BeZn2STe2 [P63mc], -3% biaxial strain in the (11-20) plane; PET-OMAD-S (machine-learned potential); E(ε) − E(0): 15.01 meV per atom; average in-plane stress (tensile positive): -3.421 GPa
ZnMg3Si2O8 [Cm, monoclinic], uniaxial [001] strain of +2%; rigid-ion Morse (force field); E(ε) − E(0): 2.716 meV per atom; σ (uniaxial, tension positive): 4.651 GPa
Cd3Hg2S4Se [R3m, rhombohedral], (0001) biaxial strain, ε = +3%; r²SCAN; E(ε) − E(0): 13.02 meV per atom; average in-plane stress (tensile positive): 2.602 GPa
ZnBeTe2 [R3m, rhombohedral], (0001) biaxial strain, ε = +2.4%; GGA-PBEsol; E(ε) − E(0): 9.287 meV per atom; average in-plane stress (tensile positive): 2.578 GPa
PbIn2GeTe2 [Cm, monoclinic], (001) biaxial strain, ε = +1%; rVV10; E(ε) − E(0): 1.357 meV per atom; average in-plane stress (tensile positive): 0.595 GPa
Sn2Pb3SeTe4 [I4mm, tetragonal], uniaxial [100] strain of +2.4%; r2SCAN+rVV10; E(ε) − E(0): 3.026 meV per atom; σ (uniaxial, tension positive): 1.246 GPa
Hf2S [P63/mmc, hexagonal], (0001) biaxial strain, ε = -0.75%; MACE-MPA-0 (machine-learned potential); E(ε) − E(0): 2.313 meV per atom; average in-plane stress (tensile positive): -2.558 GPa
Bi2SiO5 [Cmc21], -1.5% biaxial strain in the (100) plane; MACE-MPA-0 (machine-learned potential); E(ε) − E(0): 2.939 meV per atom; average in-plane stress (tensile positive): -2.181 GPa